Relaxed structures from a DFT study of these cases:
- C on O's site with added H near the interface of amorphous HfO2 on amorphous In3GaZn2O8
- C on O's site near the interface of amorphous HfO2 on amorphous In3GaZn2O8

They can include metastable forms and reference structures, such as a clean host or a free molecule. Learned potentials proposed many of the starting structures, and made any amorphous part.

A periodic cell (CGa10HHf40In30O159Zn20, charge +3), relaxed in r2SCAN:
261
Lattice="11 0 0 0 11 0 0 0 26.6804" pbc="T T T"
In 1.719 9.238 0.241
O 4.358 5.733 0.34
O 5.066 10.995 0.497
Ga 0.839 4.071 0.729
O 3.462 8.252 0.735
In 9.634 1.821 0.917
O 10.51 5.386 0.911
Zn 5.051 1.856 1.042
O 0.405 7.777 1.142
O 7.003 5.3 1.429
Zn 6.911 7.388 1.409
O 7.402 9.642 1.48
O 8.854 7.335 1.652
In 9.611 9.386 1.762
In 1.891 0.942 1.923
O 0.592 2.604 1.915
In 4.867 9.496 1.939
O 0.694 10.21 1.889
O 1.95 5.051 1.958
In 3.647 6.514 2.104
Zn 7.204 0.424 2.218
In 8.881 5.233 2.318
O 9.231 0.398 2.432
O 3.572 2.142 2.405
Zn 5.859 4.114 2.371
Ga 0.727 6.43 2.404
O 6.405 2.277 2.458
O 9.159 3.187 2.781
O 5.386 7.601 2.76
O 3.121 10.4 2.922
Zn 3.006 3.789 3.225
O 2.102 7.297 3.354
O 4.592 5.012 3.484
O 5.764 10.709 3.532
O 10.51 5.86 3.665
In 1.533 9.231 3.658
Zn 4.217 0.852 3.819
Zn 7.703 2.461 3.885
O 10.27 9.085 3.893
In 10.997 3.38 3.977
O 0.67 1.282 4.286
O 7.906 5.598 4.267
In 9.938 0.132 4.44
In 5.802 6.542 4.611
In 9.225 7.367 4.576
O 1.865 3.943 4.75
O 7.988 0.692 4.83
O 7.278 8.063 4.919
In 6.62 9.923 5.273
O 3.479 1.274 5.508
O 7.054 3.132 5.627
O 9.806 3.643 5.699
O 3.91 6.942 5.726
O 1.824 9.375 5.755
Ga 8.124 4.637 5.87
In 2.651 5.283 6.094
In 1.535 0.962 6.202
O 6.361 5.52 6.405
O 4.788 9.674 6.435
O 10.575 0.004 6.505
O 9.909 7.747 6.516
Ga 3.325 8.504 6.506
In 7.674 1.42 6.772
Zn 5.492 3.595 6.816
Ga 4.292 0.4 6.921
Zn 0.201 9.126 6.886
O 7.548 10.354 7.131
O 5.625 1.577 7.288
O 1.059 5.476 7.395
O 3.878 4.346 7.46
In 10.704 3.921 7.615
O 8.782 5.127 7.636
O 2.778 0.243 7.94
O 0.815 2.149 7.898
Ga 9.141 6.938 7.926
Zn 5.99 6.427 7.96
O 8.899 2.199 8.205
O 2.796 8.075 8.238
In 10.297 0.591 8.558
O 7.53 7.52 8.675
Zn 1.498 6.674 8.848
O 0.412 9.716 8.801
O 6.183 3.639 8.968
In 7.133 9.627 9.002
O 10.474 6.997 9.243
Zn 5.58 1.755 9.283
Zn 2.087 1.887 9.343
In 8.135 3.792 9.42
In 4.205 4.474 9.542
In 2.474 9.77 9.498
O 5.23 6.394 9.703
O 9.054 10.109 9.723
O 5.674 10.938 9.7
O 3.878 2.458 9.839
O 10.159 4.228 9.842
O 2.573 5.697 10.242
Ga 10.526 8.773 10.234
O 10.437 1.314 10.52
O 2.256 0.446 10.714
Ga 9.904 5.955 10.775
O 1.336 8.154 10.803
In 6.949 7.024 10.908
O 8.067 5.293 11.065
In 3.699 7.244 11.083
O 6.715 9.022 11.079
O 3.821 9.249 11.101
O 7.797 2.197 11.172
O 1.645 2.969 11.25
O 9.223 7.68 11.275
In 9.034 0.202 11.523
Ga 5.351 10.249 11.476
In 10.63 3.091 11.681
In 3.551 1.916 11.892
Zn 0.895 0.434 12.033
O 4.053 4.082 12.046
O 10.676 9.779 12.086
In 2.043 4.8 12.161
O 10.864 5.286 12.216
O 5.396 0.96 12.329
C 8.12 2.668 12.292
O 5.334 6.751 12.427
In 1.215 8.351 12.867
Zn 8.102 4.58 12.961
O 10.53 1.468 13.125
In 9.011 8.628 13.146
O 7.954 10.5 13.08
H 7.889 2.006 13.166
Ga 4.978 5.108 13.226
O 2.552 6.635 13.162
O 2.424 0.929 13.46
O 5.145 9.811 13.566
O 6.434 4.168 13.766
O 1.127 3.879 13.943
O 7.627 7.37 13.934
O 10.633 7.512 13.931
Zn 5.831 8.02 13.926
Hf 6.273 0.397 14.246
Zn 3.358 10.373 14.318
O 9.208 4.633 14.492
Hf 10.978 5.592 14.468
O 2.223 8.776 14.642
Hf 1.114 1.998 14.754
Zn 9.742 0.644 14.894
O 4.289 5.301 14.945
O 5.153 1.951 15.082
O 0.467 10.925 15.339
O 7.986 0.449 15.415
Hf 3.134 7.01 15.351
Zn 8.242 6.686 15.613
O 4.895 7.975 15.632
O 10.39 2.401 15.694
Hf 5.782 3.907 15.77
O 1.494 5.906 15.853
O 5.725 10.732 16.125
O 2.406 2.412 16.197
O 3.048 10.768 16.233
O 9.996 5.986 16.312
O 7.449 2.825 16.375
O 6.891 5.458 16.414
Hf 9.223 3.875 16.497
Hf 1.347 9.73 16.708
Hf 4.299 1.214 16.848
O 7.634 7.992 16.987
O 2.486 7.879 17.241
Hf 5.788 8.942 17.194
O 4.62 3.431 17.33
Hf 7.764 0.965 17.356
O 10.79 8.322 17.373
O 0.12 4.119 17.596
O 9.465 10.723 17.643
Hf 0.638 6.45 17.703
Hf 2.002 3.345 17.921
O 9.219 2.121 18.24
O 8.596 4.671 18.24
O 5.911 1.285 18.286
Hf 9.019 8.836 18.323
Hf 7.033 6.036 18.379
O 5.288 7.398 18.412
O 4.462 9.92 18.5
O 7.197 10.051 18.489
O 1.276 10.69 18.461
O 3.335 1.885 18.654
O 2.177 5.201 18.719
O 0.879 2.152 19.122
Hf 10.467 0.584 19.237
Hf 5.213 3.006 19.447
O 5.95 4.827 19.372
Hf 3.596 8.167 19.395
Hf 10.045 3.702 19.462
O 10.666 5.886 19.505
O 8.326 7.219 19.473
O 1.477 7.724 19.705
O 10.002 9.508 19.975
Hf 5.879 10.706 20.034
Hf 2.487 0.684 20.093
O 6.817 2.433 20.473
O 4.503 1.05 20.71
O 9.807 1.958 20.702
O 8.706 4.524 20.748
Hf 1.52 5.79 20.659
O 3.609 6.592 20.667
O 2.696 9.714 20.728
O 5.057 9.038 20.887
O 0.619 0.193 20.998
O 0.485 4.002 21.037
O 4.268 3.69 21.137
Hf 9.277 6.374 21.149
Hf 0.684 9.081 21.19
O 7.315 10.659 21.369
O 2.285 1.927 21.714
O 0.098 6.992 21.87
Hf 7.472 3.471 21.978
Hf 0.303 2.143 22.087
O 8 7.628 22.084
Hf 4.398 5.493 22.22
O 6.411 5.196 22.386
O 2.254 5.637 22.546
Hf 3.889 9.125 22.594
Hf 4.139 2.151 22.651
Hf 8.187 9.539 22.666
O 1.947 8.564 22.818
O 10.204 9.403 22.782
O 4.19 0.023 23.1
O 8.869 5.404 23.096
O 6.183 2.352 23.24
O 8.891 2.621 23.263
O 4.795 7.367 23.273
O 4.033 4.051 23.624
O 0.595 0.668 23.713
O 0.438 3.25 23.81
Hf 7.258 6.591 23.805
Hf 1.351 6.865 23.837
O 7.266 8.65 24.271
O 8.611 10.924 24.254
O 3.21 1.827 24.548
Hf 9.724 4.202 24.529
Hf 7.516 1.707 24.674
Hf 10.501 10.245 24.681
O 6.129 0.186 24.909
O 10.929 5.904 24.911
O 3.727 9.188 24.856
O 5.753 5.791 24.994
O 2.798 6.297 25.069
Hf 4.124 0.108 25.242
O 0.571 8.492 25.24
Hf 1.178 1.89 25.253
O 8.057 3.502 25.495
O 8.391 6.274 25.52
Hf 3.864 4.312 25.596
Hf 4.485 7.374 25.589
Hf 7.271 9.888 26.071
O 10.848 0.56 26.192
O 10.608 3.122 26.192
O 9.281 9.138 26.224
O 5.307 3.152 26.348
O 2.183 3.486 26.287
Zn 6.779 4.698 26.289
Hf 10.035 7.099 26.353
O 2.386 0.298 26.497
O 7.915 0.955 26.642
O 6.028 8.289 26.566

A periodic cell (CGa10HHf40In30O159Zn20, charge +4, net moment 1 μB), relaxed in r2SCAN:
261
Lattice="11 0 0 0 11 0 0 0 26.6804" pbc="T T T"
O 7.891 0.925 0.008
In 1.712 9.241 0.24
O 4.363 5.728 0.336
O 5.066 0.003 0.508
Ga 0.839 4.076 0.732
O 3.454 8.249 0.726
In 9.636 1.825 0.925
O 10.501 5.391 0.905
Zn 5.019 1.876 1.037
O 0.378 7.79 1.147
O 7.003 5.324 1.428
Zn 6.913 7.405 1.438
O 7.409 9.612 1.484
O 8.842 7.339 1.655
In 9.647 9.373 1.759
In 1.885 0.951 1.944
O 0.587 2.61 1.919
In 4.823 9.499 1.938
O 0.702 10.216 1.895
O 1.944 5.06 1.956
Zn 7.183 0.441 2.12
In 3.646 6.51 2.1
In 8.882 5.226 2.326
O 9.2 0.374 2.417
O 3.568 2.152 2.407
O 6.41 2.285 2.436
Zn 5.867 4.125 2.37
Ga 0.724 6.439 2.407
O 9.151 3.177 2.776
O 5.377 7.612 2.755
O 3.119 10.41 2.94
Zn 3.005 3.799 3.234
O 2.103 7.311 3.336
O 4.596 5.016 3.476
O 5.783 10.729 3.478
O 10.504 5.868 3.66
In 1.53 9.237 3.675
Zn 4.23 0.863 3.817
Zn 7.69 2.45 3.886
O 10.27 9.082 3.89
In 10.994 3.372 3.984
O 0.664 1.266 4.272
O 7.902 5.598 4.265
In 9.925 0.125 4.443
In 5.794 6.548 4.617
In 9.22 7.367 4.585
O 7.981 0.695 4.828
O 1.86 3.948 4.75
O 7.272 8.075 4.882
In 6.621 9.934 5.248
O 3.478 1.28 5.499
O 7.05 3.132 5.625
O 9.803 3.64 5.697
O 3.898 6.942 5.711
O 1.82 9.38 5.763
Ga 8.121 4.636 5.871
In 2.647 5.28 6.106
In 1.535 0.949 6.198
O 6.362 5.527 6.405
O 4.783 9.682 6.391
O 10.571 0.002 6.501
O 9.902 7.75 6.521
Ga 3.327 8.504 6.503
In 7.674 1.419 6.777
Zn 5.492 3.596 6.82
Ga 4.293 0.402 6.91
Zn 0.197 9.124 6.895
O 7.536 10.351 7.118
O 5.623 1.578 7.284
O 1.053 5.473 7.399
O 3.883 4.354 7.467
In 10.701 3.914 7.617
O 8.783 5.123 7.636
O 2.784 0.239 7.933
O 0.817 2.143 7.893
Ga 9.144 6.933 7.933
Zn 5.995 6.416 7.971
O 8.903 2.2 8.205
O 2.804 8.074 8.235
In 10.303 0.592 8.559
O 7.533 7.516 8.68
O 0.418 9.716 8.802
Zn 1.503 6.671 8.851
O 6.184 3.639 8.965
In 7.134 9.621 8.992
O 10.479 6.995 9.247
Zn 5.58 1.753 9.279
Zn 2.097 1.882 9.332
In 8.134 3.793 9.423
In 2.481 9.768 9.498
In 4.209 4.474 9.552
O 5.235 6.393 9.712
O 9.056 10.103 9.708
O 5.683 10.936 9.697
O 3.881 2.456 9.839
O 10.159 4.226 9.844
O 2.575 5.697 10.248
Ga 10.532 8.77 10.235
O 10.43 1.304 10.527
O 2.257 0.446 10.71
Ga 9.905 5.953 10.78
O 1.343 8.157 10.807
In 6.953 7.029 10.914
O 8.067 5.293 11.07
In 3.7 7.245 11.087
O 6.736 9.033 11.089
O 3.831 9.25 11.097
O 7.803 2.19 11.177
O 1.649 2.969 11.254
O 9.227 7.678 11.278
In 9.012 0.187 11.507
Ga 5.358 10.25 11.473
In 10.633 3.087 11.674
In 3.551 1.913 11.889
Zn 0.886 0.433 12.019
O 4.059 4.082 12.049
O 10.67 9.779 12.083
In 2.046 4.8 12.165
O 10.864 5.282 12.222
O 5.4 0.962 12.329
C 8.117 2.664 12.298
O 5.335 6.755 12.433
In 1.212 8.354 12.87
Zn 8.102 4.575 12.964
O 10.548 1.479 13.131
In 9.012 8.626 13.147
O 7.972 10.51 13.103
H 7.894 1.997 13.17
Ga 4.981 5.109 13.228
O 2.548 6.636 13.172
O 2.43 0.926 13.46
O 5.151 9.814 13.569
O 6.438 4.181 13.788
O 7.628 7.372 13.943
O 10.632 7.511 13.939
Zn 5.833 8.023 13.93
O 1.135 3.886 13.957
Hf 6.274 0.406 14.241
Zn 3.361 10.369 14.311
O 9.214 4.623 14.498
Hf 10.979 5.592 14.466
O 2.219 8.778 14.649
Hf 1.119 1.996 14.741
Zn 9.74 0.637 14.876
O 4.283 5.304 14.948
O 5.163 1.963 15.093
Hf 3.132 7.01 15.35
O 0.463 10.922 15.339
O 7.982 0.496 15.419
Zn 8.239 6.687 15.62
O 4.891 7.979 15.637
O 10.396 2.391 15.7
Hf 5.773 3.924 15.782
O 1.487 5.916 15.859
O 5.732 10.738 16.125
O 2.41 2.402 16.195
O 3.055 10.762 16.232
O 9.986 5.981 16.327
O 7.447 2.857 16.411
O 6.87 5.482 16.428
Hf 9.244 3.858 16.486
Hf 1.349 9.735 16.701
Hf 4.293 1.218 16.84
O 7.627 8.004 16.992
Hf 5.78 8.958 17.189
O 4.597 3.446 17.341
O 2.489 7.878 17.255
Hf 7.758 0.976 17.361
O 10.788 8.328 17.372
O 0.127 4.12 17.597
O 9.46 10.739 17.65
Hf 0.642 6.458 17.703
Hf 2.015 3.347 17.914
O 9.214 2.142 18.25
O 8.612 4.697 18.245
O 5.902 1.289 18.284
Hf 9.02 8.847 18.32
Hf 7.004 6.082 18.375
O 5.291 7.401 18.419
O 4.458 9.918 18.505
O 7.194 10.059 18.492
O 1.275 10.694 18.462
O 3.333 1.881 18.654
O 2.176 5.204 18.722
O 0.88 2.16 19.123
Hf 10.472 0.587 19.241
Hf 5.205 2.992 19.446
O 5.992 4.804 19.362
Hf 3.583 8.169 19.387
Hf 10.079 3.698 19.47
O 10.664 5.88 19.507
O 8.331 7.222 19.47
O 1.467 7.722 19.708
O 10.001 9.513 19.976
Hf 5.88 10.702 20.037
Hf 2.489 0.677 20.089
O 6.813 2.425 20.477
O 4.505 1.053 20.709
O 9.817 1.958 20.713
O 8.712 4.508 20.741
Hf 1.524 5.79 20.66
O 3.609 6.593 20.662
O 2.696 9.707 20.725
O 5.061 9.04 20.893
O 0.625 0.19 21
O 0.495 4.001 21.046
O 4.268 3.696 21.13
Hf 9.277 6.366 21.143
Hf 0.681 9.081 21.192
O 7.32 10.665 21.371
O 2.291 1.926 21.712
O 0.092 6.989 21.872
Hf 7.477 3.467 21.978
Hf 0.315 2.136 22.093
O 8.007 7.626 22.083
Hf 4.394 5.494 22.218
O 6.41 5.193 22.376
O 2.257 5.638 22.546
Hf 4.137 2.15 22.649
Hf 3.891 9.125 22.592
Hf 8.185 9.539 22.663
O 1.946 8.565 22.818
O 10.2 9.411 22.785
O 4.186 0.025 23.102
O 8.861 5.384 23.089
O 6.182 2.354 23.248
O 8.872 2.616 23.285
O 4.798 7.363 23.273
O 4.031 4.051 23.62
O 0.596 0.665 23.72
O 0.431 3.244 23.815
Hf 7.253 6.582 23.79
Hf 1.351 6.865 23.833
O 7.254 8.643 24.265
O 8.595 10.918 24.276
Hf 9.72 4.193 24.536
O 3.209 1.829 24.551
Hf 7.496 1.714 24.686
Hf 10.497 10.245 24.683
O 6.123 0.18 24.912
O 10.927 5.899 24.903
O 3.735 9.186 24.856
O 5.755 5.788 24.99
O 2.802 6.299 25.067
Hf 4.119 0.109 25.244
O 0.568 8.489 25.24
Hf 1.177 1.889 25.262
O 8.067 3.483 25.538
O 8.39 6.263 25.508
Hf 3.865 4.307 25.592
Hf 4.485 7.369 25.584
Hf 7.274 9.87 26.037
O 10.837 0.559 26.199
O 10.613 3.121 26.198
O 9.278 9.129 26.222
O 5.317 3.144 26.326
O 2.185 3.487 26.291
Zn 6.784 4.708 26.29
Hf 10.033 7.09 26.339
O 2.383 0.299 26.504
O 6.037 8.29 26.578

A periodic cell (CGa10HHf40In30O159Zn20, charge +2, net moment 1 μB), relaxed in r2SCAN:
261
Lattice="11 0 0 0 11 0 0 0 26.6804" pbc="T T T"
In 1.719 9.239 0.241
O 4.357 5.737 0.336
O 5.068 10.994 0.497
Ga 0.838 4.07 0.731
O 3.462 8.254 0.733
In 9.634 1.82 0.92
O 10.51 5.385 0.91
Zn 5.057 1.853 1.05
O 0.403 7.778 1.138
O 7.006 5.298 1.427
Zn 6.908 7.385 1.408
O 7.404 9.646 1.481
O 8.852 7.334 1.634
In 9.612 9.383 1.766
In 1.893 0.941 1.934
O 0.596 2.602 1.915
In 4.866 9.498 1.94
O 0.698 10.208 1.891
O 1.95 5.053 1.954
In 3.647 6.515 2.102
Zn 7.212 0.42 2.24
In 8.882 5.238 2.324
O 9.239 0.396 2.434
O 3.578 2.138 2.413
Zn 5.867 4.112 2.375
Ga 0.726 6.432 2.402
O 6.42 2.277 2.455
O 9.164 3.189 2.775
O 5.385 7.602 2.756
O 3.123 10.399 2.926
Zn 3.011 3.79 3.226
O 2.102 7.301 3.341
O 4.595 5.013 3.472
O 5.763 10.71 3.532
O 10.508 5.874 3.663
In 1.532 9.231 3.665
Zn 4.212 0.847 3.837
Zn 7.713 2.47 3.891
O 10.267 9.082 3.889
In -0.001 3.371 3.985
O 0.685 1.275 4.288
O 7.904 5.599 4.267
In 9.945 0.13 4.45
In 5.792 6.546 4.617
In 9.224 7.367 4.593
O 1.866 3.949 4.74
O 7.993 0.696 4.825
O 7.274 8.069 4.895
In 6.615 9.925 5.275
O 3.495 1.27 5.53
O 7.047 3.132 5.624
O 9.803 3.641 5.692
O 3.89 6.945 5.702
O 1.824 9.367 5.753
Ga 8.117 4.638 5.876
In 2.633 5.287 6.102
In 1.548 0.967 6.221
O 6.345 5.523 6.398
O 4.789 9.671 6.439
O 9.902 7.761 6.525
Ga 3.326 8.502 6.51
O 10.591 10.997 6.502
In 7.673 1.423 6.773
Zn 5.49 3.593 6.837
Zn 0.215 9.118 6.904
Ga 4.301 0.398 6.958
O 7.544 10.355 7.118
O 5.633 1.576 7.316
O 1.032 5.48 7.384
O 3.859 4.343 7.455
In 10.678 3.914 7.637
O 8.769 5.134 7.621
O 2.774 0.225 7.946
O 0.829 2.153 7.905
Ga 9.139 6.934 7.933
Zn 6.013 6.384 7.989
O 8.933 2.208 8.169
O 2.782 8.072 8.231
In 10.306 0.584 8.552
O 7.522 7.518 8.669
Zn 1.479 6.673 8.847
O 0.413 9.709 8.809
O 6.173 3.679 8.914
In 7.106 9.614 8.983
O 10.469 7.004 9.248
Zn 5.6 1.78 9.331
Zn 2.047 1.917 9.41
In 8.121 3.742 9.464
In 4.196 4.482 9.537
In 2.477 9.766 9.51
O 5.221 6.396 9.72
O 9.029 10.105 9.68
O 5.646 10.933 9.675
O 10.155 4.234 9.819
O 3.875 2.469 9.861
O 2.559 5.694 10.227
Ga 10.507 8.777 10.245
O 10.505 1.235 10.524
O 2.299 0.44 10.74
Ga 9.881 5.937 10.773
O 1.345 8.159 10.807
In 6.941 7.026 10.93
O 7.768 2.162 10.981
O 8.043 5.289 11.056
In 3.674 7.236 11.107
O 6.712 9.033 11.072
O 3.831 9.239 11.1
O 1.585 2.958 11.256
O 9.192 7.669 11.265
In 8.926 0.263 11.435
Ga 5.346 10.258 11.464
In 10.548 3.04 11.719
In 3.557 1.928 11.919
Zn 0.875 0.403 11.978
C 8.322 2.631 12.14
O 4.014 4.096 12.067
In 1.994 4.798 12.133
O 10.638 9.761 12.051
O 10.865 5.324 12.216
O 5.411 0.962 12.318
O 5.321 6.763 12.445
Zn 8.037 4.466 12.929
In 1.196 8.354 12.871
H 8.089 2 13.019
O 7.945 10.531 13.048
O 2.554 6.642 13.144
In 9.002 8.664 13.117
O 10.714 1.394 13.2
Ga 4.926 5.13 13.251
O 2.513 0.96 13.511
O 5.154 9.831 13.584
O 6.385 4.218 13.806
O 10.611 7.534 13.941
Zn 5.819 8.039 13.932
O 1.134 3.908 13.957
O 7.62 7.436 13.951
Hf 6.295 0.414 14.227
Zn 3.368 10.38 14.331
Hf 10.944 5.598 14.437
O 9.174 4.628 14.463
O 2.218 8.785 14.644
Hf 1.135 2.014 14.725
Zn 9.783 0.644 14.858
O 4.25 5.311 14.98
O 5.162 1.954 15.091
O 8.023 0.464 15.387
Hf 3.12 7.017 15.357
O 0.494 10.933 15.41
Zn 8.225 6.684 15.592
O 4.885 7.989 15.641
O 10.401 2.418 15.687
Hf 5.776 3.915 15.774
O 1.462 5.934 15.831
O 5.786 10.754 16.145
O 2.43 2.386 16.215
O 9.973 5.973 16.299
O 3.093 10.73 16.269
O 7.443 2.828 16.377
O 6.88 5.467 16.423
Hf 9.223 3.868 16.473
Hf 1.365 9.73 16.723
Hf 4.307 1.216 16.848
O 7.634 7.988 16.997
Hf 5.792 8.946 17.194
Hf 7.762 0.948 17.33
O 4.611 3.439 17.349
O 2.499 7.855 17.263
O 10.796 8.309 17.383
O 0.125 4.124 17.594
O 9.464 10.713 17.645
Hf 0.627 6.431 17.684
Hf 2.011 3.333 17.917
O 9.217 2.108 18.236
O 8.598 4.661 18.235
O 5.917 1.288 18.295
Hf 9.024 8.828 18.322
Hf 7.038 6.032 18.38
O 5.296 7.398 18.419
O 4.473 9.914 18.516
O 7.203 10.048 18.501
O 1.282 10.681 18.486
O 3.34 1.882 18.669
O 2.174 5.199 18.716
O 0.876 2.148 19.119
Hf 10.465 0.58 19.233
Hf 5.215 3.005 19.445
Hf 10.042 3.695 19.446
O 5.958 4.826 19.384
Hf 3.6 8.161 19.388
O 10.665 5.883 19.507
O 8.331 7.214 19.478
O 1.48 7.726 19.724
O 10.001 9.504 19.981
Hf 5.886 10.708 20.035
Hf 2.487 0.68 20.098
O 6.815 2.429 20.484
O 4.505 1.047 20.72
O 9.805 1.955 20.7
O 8.709 4.518 20.746
Hf 1.52 5.787 20.65
O 3.615 6.587 20.663
O 2.703 9.713 20.737
O 5.068 9.039 20.899
O 0.618 0.193 21.004
O 0.482 3.998 21.036
O 4.266 3.688 21.139
Hf 9.282 6.367 21.144
Hf 0.688 9.081 21.189
O 7.318 10.662 21.38
O 2.285 1.927 21.719
O 0.097 6.987 21.876
Hf 7.476 3.471 21.978
Hf 0.3 2.145 22.081
O 8.005 7.622 22.086
Hf 4.398 5.49 22.215
O 6.411 5.196 22.387
O 2.256 5.634 22.541
Hf 4.141 2.149 22.649
Hf 3.893 9.127 22.59
Hf 8.191 9.533 22.665
O 1.949 8.563 22.821
O 10.207 9.399 22.787
O 4.189 0.024 23.105
O 8.867 5.395 23.095
O 6.184 2.353 23.245
O 8.895 2.616 23.263
O 4.794 7.364 23.276
O 4.034 4.051 23.625
O 0.596 0.666 23.716
O 0.437 3.248 23.811
Hf 7.259 6.588 23.802
Hf 1.35 6.862 23.829
O 7.267 8.648 24.271
O 8.613 10.92 24.253
Hf 9.726 4.2 24.529
O 3.211 1.828 24.552
Hf 7.521 1.704 24.671
Hf 10.502 10.243 24.68
O 6.13 0.185 24.91
O 10.93 5.902 24.909
O 3.728 9.189 24.858
O 5.755 5.79 24.995
O 2.799 6.297 25.065
Hf 4.125 0.11 25.244
O 0.572 8.492 25.24
Hf 1.178 1.889 25.254
O 8.056 3.501 25.493
O 8.393 6.272 25.516
Hf 3.863 4.313 25.596
Hf 4.486 7.374 25.585
Hf 7.273 9.889 26.073
O 10.849 0.559 26.194
O 10.608 3.12 26.194
O 9.282 9.139 26.223
O 2.181 3.49 26.285
Zn 6.778 4.694 26.29
O 5.302 3.155 26.357
Hf 10.034 7.1 26.351
O 2.387 0.3 26.501
O 7.92 0.954 26.638
O 6.028 8.291 26.565
